Q: What does r2SCAN give for Sr2Cu3O4Br2 in I4/mmm?
A: The nearest-neighbour bond length d(Cu–O) is 1.93 Å, the nearest-neighbour bond length d(Sr–O) is 2.60 Å and the nearest-neighbour bond length d(Sr–Br) is 3.18 Å.